First-principles data

Ru4NiGe5 (C2/m)
functional: r²SCAN
remark: without LO-TO splitting
highest Γ-point phonon frequency: 224 cm-1

rock-salt CdTe (Fm-3m), uniaxial [001] strain of -0.8%
functional: PBEsol
DOS within ~0.2 eV of E_F: 0.457 states/eV per atom
⟨v_F⟩: 6.025 10⁵ m/s
strain energy E_s: 0.522 meV per atom
uniaxial normal stress (compression negative): -0.723 GPa

Y3NiIn5 (P-62m)
functional: MACE-MPA-0 (machine-learned potential)
volume per atom: 23.9 Å^3/atom

C4H6I2N2Zn (Cmcm), P = 2 GPa
functional: r²SCAN+D3(BJ)
calculated min. direct gap: 4.000 eV